Calculated properties

## V_O near the orthorhombic HfO2(100)/amorphous SiO2 interface, 2-coordinated site (all Si) in amorphous SiO2, 3.3 Å away from interface 2
r2SCAN results
remark: one site in one model; a metastable level in HSE06; the same calculation in HSE06 missed its lab check
trap level Et(+2/+1) referenced to EV of orthorhombic HfO2: 1.24 eV
trap level Et(+1/0) referenced to EV of orthorhombic HfO2: 0.14 eV

## V_O near the orthorhombic HfO2(100)/amorphous Al2O3 interface, distance to interface 2 = 0.1 Å, in a-Al2O3, nearest neighbors 2 × Al, 2 × Hf
r2SCAN results
remark: one site in one model; the glass itself may hold the carrier; the same calculation in HSE06 missed its lab check
trap level Et(0/-1) referenced to EV of orthorhombic HfO2: 4.50 eV
trap level Et(-1/-2) referenced to EV of orthorhombic HfO2: 4.70 eV